crystal  case  method  remark  Eth (thermochemical, 0 K) [eV]
gas-phase dissociative ionization e⁻ + GaMe2(OH2) → GaMe2⁺ + H2O + 2 e⁻  -  CCSD(T)//ωB97X-D3(BJ)  not checked against measurements  6.25
GeI₃⁺ formation from gas-phase GeClI₃ (e⁻ + GeClI₃ → GeI₃⁺ + Cl + 2e⁻)  -  PBE0-D3(BJ)//ωB97X-D3(BJ)  not checked against measurements  11.06
CoI₂⁻ + I dissociation channel of electron attachment to an isolated CoI₃ molecule  -  CCSD(T)//ωB97X-D3(BJ)  not checked against measurements; some of this molecule's thresholds have a large triples correction  -1.88
reaction In(OH)(g) + e⁻ → In(g) + OH⁺(g) + 2e⁻  -  r²SCAN-D4//ωB97X-D3(BJ)  not checked against measurements  16.96
PtO + O⁻ channel of DEA to gaseous PtO₂  -  B2GP-PLYP-D3(BJ)//ωB97X-D3(BJ)  not checked against measurements  4.00
SeO(OH)₂⁺ formation from gas-phase SeO₂(OH)₂ (e⁻ + SeO₂(OH)₂ → SeO(OH)₂⁺ + O + 2e⁻)  -  r²SCAN-D4//ωB97X-D3(BJ)  not checked against measurements  13.00
gas-phase dissociative ionization e⁻ + Si(NMe2)2(OEt) → Si(NMe2)(OEt) + NMe2⁺ + 2 e⁻  -  r²SCAN-D4//ωB97X-D3(BJ)  not checked against measurements; a ground state's spin is unsure; the ion is taken intact, though it has a lower isomer  10.51
the gas-phase dissociative ionization e⁻ + CHBrI2 → CHI2⁺ + Br + 2 e⁻  -  PBE0-D3(BJ)//ωB97X-D3(BJ)  -  10.25
gas-phase dissociative electron attachment e⁻ + GaBr3(PMe3) → GaBr3⁻ + PMe3  -  PBE0-D3(BJ)//ωB97X-D3(BJ)  not checked against measurements  -0.42
gas-phase dissociative ionization e⁻ + MoO2(Me-amd)2 → MoO(Me-amd)2⁺ + O + 2 e⁻  Me-amd: N,N'-dimethylacetamidinato  B2GP-PLYP-D3(BJ)//ωB97X-D3(BJ)  not checked against measurements  10.92
gas-phase dissociative electron attachment e⁻ + CF3COMe → CH3C(O)CF2⁻ + F  parent molecule: 1,1,1-trifluoroacetone  PBE0-D3(BJ)//ωB97X-D3(BJ)  not checked against measurements  3.28
InCl₃⁻ formation through loss of neutral H₂O in DEA to gaseous InCl₃(OH₂)  -  CCSD(T)//ωB97X-D3(BJ)  not checked against measurements  -1.61
POBr₂⁻ + Br dissociation channel of electron attachment to an isolated POBr₃ molecule  -  PBE0-D3(BJ)//ωB97X-D3(BJ)  not checked against measurements  -0.83
gas-phase dissociative electron attachment e⁻ + TeH(NHMe) → Te(NHMe)⁻ + H  -  r²SCAN-D4//ωB97X-D3(BJ)  not checked against measurements  0.97
gas-phase dissociative electron attachment e⁻ + GaCl(NMe3) → GaCl⁻ + NMe3  -  ωB97M-V//ωB97X-D3(BJ)  not checked against measurements  0.40
gas-phase dissociative electron attachment e⁻ + HfCp2(OMe)2 → HfCp(OMe)2⁻ + Cp  -  ωB97M-V//ωB97X-D3(BJ)  not checked against measurements  3.74
the gas-phase dissociative electron attachment e⁻ + GeBrI3 → GeBrI2 + I⁻  -  ωB97M-V//ωB97X-D3(BJ)  not checked against measurements  -0.69
gas-phase ion-pair formation e⁻ + InMeEt → InMe⁺ + C2H5⁻ + e⁻  -  r²SCAN-D4//ωB97X-D3(BJ)  not checked against measurements  8.54
the gas-phase dissociative ionization e⁻ + In(OH)2 → In(OH) + OH⁺ + 2 e⁻  -  B2GP-PLYP-D3(BJ)//ωB97X-D3(BJ)  not checked against measurements  14.59
CF₃C(O)CF₂⁻ + F dissociation channel of electron attachment to an isolated (CF₃)₂CO molecule  parent molecule: hexafluoroacetone  r²SCAN-D4//ωB97X-D3(BJ)  not checked against measurements  2.28
dissociative ionization of gaseous SbF₃ into SbF₂ + F⁺ + 2 e⁻ by electron impact  -  r²SCAN-D4//ωB97X-D3(BJ)  not checked against measurements  22.50
gas-phase dissociative electron attachment e⁻ + La(vinyl)Cl2 → LaCl2 + C2H3⁻  -  B2GP-PLYP-D3(BJ)//ωB97X-D3(BJ)  not checked against measurements  2.80
the gas-phase ion-pair formation e⁻ + Rh(CNMe) → Rh⁺ + CNMe⁻ (as loosely held pieces) + e⁻  CNMe: methyl isocyanide  CCSD(T)//ωB97X-D3(BJ)  not checked against measurements; some of this molecule's thresholds have a large triples correction; an atom's spin-orbit lowering may be too small  9.74
the gas-phase dissociative electron attachment e⁻ + cyclohexene → C6H9⁻ (SMILES [CH]1C=CCCC1) + H  -  CCSD(T)//ωB97X-D3(BJ)  not checked against measurements  3.34
the gas-phase dissociative electron attachment e⁻ + ZnMe2 → ZnMe + CH3⁻  -  PBE0-D3(BJ)//ωB97X-D3(BJ)  not checked against measurements  3.12
gas-phase dissociative electron attachment e⁻ + SiMe2(nPr) → SiMe2 + nPr⁻  -  r²SCAN-D4//ωB97X-D3(BJ)  not checked against measurements  2.82
gas-phase dissociative electron attachment e⁻ + TaCl4(StBu) → TaCl3(StBu) + Cl⁻  -  ωB97M-V//ωB97X-D3(BJ)  not checked against measurements  -0.21
gas-phase ion-pair formation e⁻ + B(OMe) → B⁺ + OCH3⁻ + e⁻  -  CCSD(T)//ωB97X-D3(BJ)  not checked against measurements  12.90
gas-phase InH⁺ production via e⁻ + InH(OH) → InH⁺ + OH + 2e⁻  -  r²SCAN-D4//ωB97X-D3(BJ)  not checked against measurements  10.45
gas-phase Si(SH)₃⁺ production via e⁻ + Si(SH)₄ → Si(SH)₃⁺ + SH + 2e⁻  -  ωB97M-V//ωB97X-D3(BJ)  not checked against measurements  10.33
gas-phase dissociative ionization e⁻ + GeMe3(vinyl) → GeMe3 + C2H3⁺ + 2 e⁻  -  B2GP-PLYP-D3(BJ)//ωB97X-D3(BJ)  not checked against measurements  12.38
gas-phase dissociative electron attachment e⁻ + C3H6 → allyl + H⁻  parent molecule: propene, allyl: allyl radical  ωB97M-V//ωB97X-D3(BJ)  not checked against measurements  2.94